Computed values

## amorphous HfO2 with 6.7 F per nm², reaction [C6H7N]* + HfCl4 → [C6H7N]·HfCl4 at a full inhibitor layer of aniline (bound by aniline → aniline*; 3.3 per nm²), 1.19 nm² cell, gas at 10 Pa
transition-state theory on ωB97M-V//r2SCAN+rVV10 results
remark: not checked against measurements; an unconfirmed saddle; one patch of a glass that a learned potential made; the slab has a lower form; with estimated vibrations
log10 of the net rate per site in s⁻¹, ignoring competing reactions (150 °C): -5.1
log10 of the net rate per site in s⁻¹, ignoring competing reactions (250 °C): -3.1
log10 of the net rate per site in s⁻¹, ignoring competing reactions (350 °C): -2.0

## bare W(110), reaction [C6H13F3NSi]* + Hf(NMe2)4 → NMe2* + [C6H13F3NSi]Hf(NMe2)3* (Hf(NMe2)4 = tetrakis(dimethylamido)hafnium) at a full inhibitor layer of (dimethylamino)dimethyl(3,3,3-trifluoropropyl)silane (bound by SiMe2(C2H4CF3)(NMe2) → SiC6H13NF3* + CH3*; 1.3 per nm²), 1.48 nm² cell, gas at 10 Pa
transition-state theory on r2SCAN+rVV10 results
remark: not checked against measurements; an unconfirmed saddle; other bonds change too; the reference layer relaxed to a lower form; with estimated vibrations
log10 of the net rate per site in s⁻¹, ignoring competing reactions (150 °C): -23.4
log10 of the net rate per site in s⁻¹, ignoring competing reactions (250 °C): -20.3
log10 of the net rate per site in s⁻¹, ignoring competing reactions (350 °C): -18.1